{"formula": "As1 Ga2 P1", "sg": "P3m1", "xc": "PBEsol", "remark": "without LO-TO splitting", "highest Γ-point phonon frequency [cm-1]": 350}
{"formula": "Ge2 Hf1 O6 Zr1", "sg": "P4/mmm", "xc": "SevenNet-0 (machine-learned potential)", "formation energy per atom [eV/atom]": -2.07}
{"formula": "Ge1 Mg1 P4 Si2", "sg": "I-4", "xc": "PET-OMat-S (machine-learned potential)", "wavenumber of the lowest-lying optical phonon at the Brillouin zone centre (negative if imaginary) [cm-1]": 102.6}
{"formula": "ZrTiO4", "sg": "Cmmm", "case": "-1.5% uniaxial strain along [001]", "xc": "MACE-MPA-0 (machine-learned potential)", "cell volume per atom [Å³ per atom]": 11.9}
{"formula": "La1 Sc1 Se8 Ta2", "sg": "Cm", "xc": "HSE06", "computed band gap E_g [eV]": 1.14}
{"formula": "Ag1 Li3", "sg": "Fm-3m", "case": "(001) plane strained biaxially by +1.6%", "xc": "PBE+D3(BJ)", "computed band gap E_g [eV]": 0.00}
{"formula": "B20 NiSi", "case": "(001) plane strained biaxially by -1.6%", "xc": "LDA", "average DOS within approximately ±0.2 eV of the Fermi level [states/eV per atom]": 0.310, "ΔE vs. the undeformed cell [meV atom⁻¹]": 2.501, "mean biaxial stress (tension positive) [GPa]": -2.004}
{"formula": "Al1 Ga2 In1 O6", "sg": "Cm", "case": "(010) plane strained biaxially by +1.5%", "xc": "SevenNet-l3i5 (machine-learned potential)", "cell volume per atom [Å³ per atom]": 11.8}
{"formula": "zinc-blende SiGe", "xc": "rVV10", "computed smallest direct gap [eV]": 1.241}
{"formula": "GeSc2Te4", "sg": "Cccm", "xc": "PBE", "computed band gap E_g [eV]": 0.20}
{"formula": "Al4P2AsSb", "sg": "Pmm2", "xc": "SevenNet-l3i5 (machine-learned potential)", "bulk elastic modulus [GPa]": 64}
{"formula": "Ge2 O6 Sn1", "sg": "C222", "xc": "SevenNet-0 (machine-learned potential)", "cell volume per atom [Å³ per atom]": 18.7}